With HSE06 on r²SCAN geometries, we obtain for a Ga atom (neighbours O at 1.85, 1.86, 1.88 and 1.91 Å; nearest metal Ga at 3.00 Å; 4.52 Å from the defect) at an O vacancy (charge +1; the missing O was bonded to 2 Ga and 1 Zn; nearest metals Ga at 1.6 Å, Ga at 1.8 Å, Zn at 2.0 Å, Zn at 3.1 Å and Ga at 3.7 Å) in low-density a-InGaZnO$_{4}$ (ρ = 5.24 g/cm³) (remark: a learned potential made the glass; this form is never the stable one in HSE06) a s-like net spin within the atom's PAW radius of 0.003 electrons, a l = 1 projected spin population in the atom's PAW augmentation sphere of 0.004 electrons and a local d spin magnetization in the PAW sphere of 0.002 electrons.
With LAK on r²SCAN geometries, we obtain for an In atom (neighbours O at 2.08, 2.09, 2.09, 2.19 and 2.26 Å; nearest metal In at 3.14 Å; 4.9 Å from the defect) at an O vacancy (charge +1; the missing O was bonded to 2 In and 1 Ga; nearest metals Ga at 1.7 Å, In at 2.1 Å, In at 2.4 Å, Ga at 3.4 Å and Zn at 3.5 Å) in amorphous In-Ga-Zn-O (In:Ga:Zn = 3:1:2) (remark: a learned potential made the glass; this form is never the stable one in HSE06) a s-like net spin within the atom's PAW radius of 0.004 electrons, a l = 1 projected spin population in the atom's PAW augmentation sphere of 0.004 electrons and a local d spin magnetization in the PAW sphere of 0.001 electrons.